Calculated properties

formula  case  method  remark  result
reaction Ni(NO)* → Ni* + NO* on Al/Ni-terminated NiAl(110)  -  rev-vdW-DF2  an earlier saddle may be higher  breaking Ni-O bond distance at the TS 2.81 Å; magnitude of the imaginary frequency at the transition state in the rigid-slab approximation 38 cm⁻¹; net Bader charge on the adsorbate in the activated complex -1.58 e; zero-point energy contribution to the forward activation barrier -0.03 eV
amorphous Ta2O5 with 4.7 OH per nm²  reaction C3H9OSi* + H2O → C3H10OSi + OH* at a full inhibitor layer of (dimethylamino)trimethylsilane (bound by SiMe3(NMe2) + H* → SiC3H9* + C2H7N; 3.9 per nm²), 1.27 nm² cell  r²SCAN+rVV10  one patch of a glass that a learned potential made; the slab has a lower form  Bader charge of the reacting Ta atom at the transition state 3.03 e; Bader charge of the reacting H atom at the transition state 0.63 e
zinc-blende GeSi  W interstitial (W_i), ordered structure, neutral defects at 1 × 10²⁰ cm⁻³, 300 K, RTA  r²SCAN + T-matrix and Boltzmann transport  this method missed its lab check; the real, disordered material conducts heat much less well  ν at 50% cumulative κ_L 1.2 THz; mean free path below which phonons carry 50% of the heat 790 nm
perovskite SrTiO3 with 5 Ba for Sr in 8 formula units  one quasi-random cell, stress-free, space group Cm  r²SCAN+rVV10  not checked against measurements  relative contribution of O orbitals to the VB edge 0.99; fractional contribution of titanium to the conduction band edge 0.90; fractional contribution of oxygen to the conduction band edge 0.07